{"formula": "monoclinic Cs₂In₂As₂O(010)", "sg": "C2/m, monoclinic", "case": "thickness t = 10.8 Å", "xc": "r2SCAN", "surface energy [J/m2]": 0.5}
{"formula": "rhombohedral CaCd₂TeO₆", "sg": "R3, rhombohedral", "xc": "HSE06", "mean electron effective mass [m_e]": 0.31}
{"formula": "rhombohedral Ir₂CoGa₄", "sg": "R3̄m, rhombohedral", "case": "neutral antisite iridium on the cobalt sublattice (Ir_Co), 28 atoms/cell", "xc": "r2SCAN", "mean outward shift of the defect site's first shell of neighbours [Å]": 0.023, "largest shift of a host atom [Å]": 0.042}
{"formula": "monoclinic In₂AlF₆(010)", "sg": "C2/m, monoclinic", "case": "thickness t = 3.6 Å", "xc": "SG4", "remark": "doubtful", "work function [eV]": 5.5}
{"formula": "orthorhombic Hf₅TaRu₆", "sg": "Immm, orthorhombic", "case": "neutral antisite ruthenium on the hafnium sublattice (Ru_Hf) (site 2 of 3), 24-atom cell, μ_i = μ_i(pure element)", "xc": "HSE06", "remark": "doubtful: it includes the strain energy of another functional's geometry", "formation energy [eV]": 2.9}
{"formula": "rhombohedral MgHf₂C(112̄0)", "sg": "R3̄m, rhombohedral", "case": "thickness t = 9.8 Å", "xc": "SevenNet-0 (machine-learned potential)", "surface energy [J/m2]": 1.7}
{"formula": "orthorhombic Ag₇Cu(100)", "sg": "Cmmm, orthorhombic", "case": "thickness t = 7.8 Å", "xc": "PBEsol", "surface energy [J/m2]": 1.2}
{"formula": "monoclinic Sb₆S₂Se₂Te₅", "sg": "C2/m, monoclinic", "case": "isolated sheet, 1 monolayer", "xc": "r2SCAN+D3(BJ)", "mean distance to the nearest neighbour [Å]": 2.850, "height between the outermost atoms [Å]": 7.447, "lattice constant a [Å]": 4.128, "lattice constant b [Å]": 21.37}
{"formula": "cubic K₃TeH", "sg": "Pm3̄m, cubic", "case": "neutral potassium vacancy (V_K), 40 atoms/cell", "xc": "HSE06", "theoretical widest gap near the Fermi level [eV]": 3.844, "theoretical gap between filled and empty levels [eV]": 0.000, "net spin moment of the cell [μB]": 1, "largest spin moment on one atom [μB]": 0.114}
{"formula": "Mg₂ZnO₃", "case": "(001)-oriented film, approximately 13 Å thick, {100} in cubic notation", "xc": "HSE12s", "theoretical band gap [eV]": 3.4}
{"formula": "CoGe2", "case": "(100) film, about 7 Å thick, with Ni for the outermost Co", "xc": "HISS+SOC", "work function [eV]": 4.9}
{"formula": "Hf₂Au₃", "case": "(110)-oriented film, film thickness ~7 Å", "xc": "HSE06", "density of states within about 0.2 eV of the Fermi level [states/eV per atom]": 0.553}
{"formula": "monoclinic Y₄SiSbTe₂", "sg": "P2/m, monoclinic", "case": "substitutional phosphorus impurity at the tellurium site (P_Te) (site 2 of 2), x_P = 12.5%", "xc": "HSE06", "density of states within about 0.4 eV of the Fermi level [states/eV per atom]": 0.206}
{"formula": "B8 AlP", "xc": "r2SCAN", "density of states within about 0.2 eV of the Fermi level [states/eV per atom]": 0.120}
{"formula": "orthorhombic Sc₅Bi(100)", "sg": "Cmmm, orthorhombic", "case": "thickness t = 4.5 Å", "xc": "GAM", "theoretical band gap [eV]": 0.0}
{"formula": "PtPd9Zn2", "sg": "P4/mmm", "xc": "HSE06", "density of states within about 0.4 eV of the Fermi level [states/eV per atom]": 0.766}
{"formula": "tetragonal VHfTaO₆(100)", "sg": "P4₂nm, tetragonal", "case": "thickness t = 7.1 Å", "xc": "PBEsol", "surface energy [J/m2]": 1.2}
{"formula": "MgHg2Zn3Te6", "sg": "P3m1", "case": "neutral Te vacancy (site 5 of 6), 48-atom cell", "xc": "PBEsol", "theoretical gap between filled and empty levels [eV]": 0.000}
{"formula": "monoclinic Cu₂HgSnSe₂Te₂", "sg": "C2, monoclinic", "case": "substitutional sulfur impurity at the selenium site (S_Se), 1 out of 8", "xc": "r2SCAN", "lattice constant a [Å]": 13.28, "lattice constant b [Å]": 6.045, "lattice constant c [Å]": 6.036, "mean distance from the doped site to its 4 nearest neighbours [Å]": 2.429, "change in volume per atom [%]": -0.886}
{"formula": "Ta2Si", "sg": "I4/mcm", "case": "Au substituting for Si, 1 in 8", "xc": "r2SCAN", "density of states within about 0.4 eV of the Fermi level [states/eV per atom]": 0.553}
{"formula": "tetragonal BaGa₄", "sg": "I4/mmm, tetragonal", "xc": "r2SCAN", "lattice constant a [Å]": 4.571, "lattice constant c [Å]": 10.70, "density [g/cm³]": 6.180, "mean distance to the nearest neighbour [Å]": 2.805, "shortest distance between two atoms [Å]": 2.603, "observed": "a = 4.555, c = 10.8 Å (BaAl4 type)"}
{"formula": "rhombohedral YZrPSe", "sg": "R3m, rhombohedral", "case": "neutral phosphorus vacancy (V_P), 28 atoms/cell", "xc": "PBEsol", "density of states within about 0.4 eV of the Fermi level [states/eV per atom]": 0.476}
{"formula": "MgAl₂B₆", "case": "(101̄0)-oriented film, ~14 Å thick ({11-20} of the parent hexagonal lattice), outermost Al replaced by In", "xc": "LDA", "work function [eV]": 4.4}
{"formula": "orthorhombic Sr₄TaNb₃O₁₄", "sg": "Amm2, orthorhombic", "xc": "SevenNet-l3i5 (machine-learned potential)", "highest zone-centre vibration of the computed cell [cm⁻¹]": 818.6}
{"formula": "trigonal ScCoZn", "sg": "P31m, trigonal", "case": "substitutional platinum impurity at the cobalt site (Pt_Co) (next to 6 Sc and 3 Zn), 1 out of 9", "xc": "PBEsol", "density of states within about 0.4 eV of the Fermi level [states/eV per atom]": 0.750}
{"formula": "trigonal HfTa₂Cr₈Al", "sg": "P3m1, trigonal", "case": "substitutional niobium impurity at the tantalum site (Nb_Ta) (next to 12 Cr, 3 Hf and 1 Ta), 1 out of 6", "xc": "r2SCAN", "density of states within about 0.4 eV of the Fermi level [states/eV per atom]": 0.720}
{"formula": "CaMgLa2", "sg": "P4/mmm", "case": "(110) surface, 14.1 Å film", "xc": "HSE06", "theoretical band gap [eV]": 0.0}
{"formula": "Hf2InC", "sg": "R3m", "case": "(11-20) surface, 9.8 Å film", "xc": "vdW-DF", "remark": "doubtful: it includes the strain energy of another functional's geometry", "surface energy [J/m2]": 2.1}
{"formula": "tetragonal NbAu(110)", "sg": "P4/mmm, tetragonal", "case": "thickness t = 10.0 Å", "xc": "PET-OMat-S (machine-learned potential)", "surface energy [J/m2]": 1.7}
{"formula": "rhombohedral Sc₄In₃AlN₈", "sg": "R3m, rhombohedral", "case": "neutral indium vacancy (V_In) (site 1 of 3), 48 atoms/cell", "xc": "PBEsol", "remark": "doubtful: the moment doesn't fit the electron count, so bands are partly filled on this k-mesh", "theoretical widest gap near the Fermi level [eV]": 0.759, "theoretical gap between filled and empty levels [eV]": 0.000}
{"formula": "tetragonal TiTaNbCo₉", "sg": "P4mm, tetragonal", "xc": "r2SCAN", "density of states within about 0.4 eV of the Fermi level [states/eV per atom]": 0.933}
{"formula": "tetragonal MoIrRh₃Ni₃", "sg": "P4̄m2, tetragonal", "xc": "r2SCAN", "remark": "doubtful: the result may have an error that comes from the set-up or the analysis", "lattice constant a [Å]": 3.694}